First-principles data

We ran r²SCAN on CoNi4Be5 in R-3m and found that its net spin moment is 0.00 Bohr magnetons per atom.
We ran a search for hops corrected in HSE06 (with a learned potential, which alone relaxed some or all structures) on CaHf4O9 in #82 (ion: Cu, by: interstitial, directions: 1) (remark: here with no correction for the supercell's size) and found that its HSE06 migration barrier of interstitial Cu along the lowest-energy path is 1.58 eV.
When S3V2 in #182 is calculated with r²SCAN, the largest atomic magnetic moment is 1.77 μ_B, the magnetization is 0.14 T and the E(lowest non-FM order) − E(FM) is 3.3 meV per magnetic atom.
When C41Si39 in #119 is calculated with HSE06, the calculated energy gap is 1.17 eV.
We ran r²SCAN on the Al9Ir3Y2 (110) surface in #63 and found that its surface energy γ is 1.75 J/m².
When Al4C13S7Zr16 in #156 is calculated with r²SCAN, the formation energy is -1.18 eV per atom.
We ran a learned potential, on a structure that the potential relaxed and DFT didn't on CsAg6La4Te10 in Amm2 and found that its volume of the MLFF-optimized structure without DFT optimization is 32.73 Å³ per atom, its MLFF formation energy E_form of the MLFF-optimised structure without DFT re-optimisation is -0.981 eV per atom and its MLIP energy above competing phases (MLIP-relaxed structure, no DFT relaxation) is 74 meV per atom.
We ran r2SCAN+rVV10 on K2Li3Ba2Al3As6 in P-4m2 and found that its area-weighted mean surface energy from the Wulff construction is 0.42 J/m², its Wulff area fraction of the main facet family is 64 %, its Wulff shape flatness is 3.81 and its crystal elongation from the Wulff construction is 1.